DFT results

Crystal & Space group & Case & Functional & Remark & Calculated energy gap [eV] \\
\hline
In4AlP2As3 & R3m & - & LDA & doubtful: the gap is so narrow that the bands may be crossed or inverted & 0.08 \\
intermetallic TiPd6In & #123 & - & PBEsol & - & 0.00 \\
CaTi2O4-type Al2MgO4 & - & -0.5% uniaxial strain parallel to [001] & GW (G0W0@r2SCAN) & - & 8.35 \\
SrAuF5 & P-1 & on the lattice of CaAuF5 & HSE06 & - & 4.40 \\
intermetallic TiRuNiAl & #216 & same cell size and shape as TiFeNiAl & PBEsol+DMFT & - & 0.00 \\
mercury fluoride HgF2 & #62 & - & MS1 & - & 1.05 \\
intermetallic Al2Ni3In & #166 & - & mBEEF & - & 0.00 \\
K2NiF4-type Rb2MgF4 & I4/mmm & +3% uniaxial strain along [100], other dimensions held & r2SCAN & - & 7.13 \\
intermetallic Ba2Au & #12 & - & PBEsol & - & 0.00 \\
cesium indium tungsten oxide CsInW2O8 & #164 & under biaxial strain of -1% in the (10-10) plane & HSE06 & - & 6.35 \\
intermetallic MgAuPtAl & #216 & - & HSE06 & - & 0.00 \\
AsCs2Mg2P & #99 & - & PBEsol+D3(BJ) & - & 1.25 \\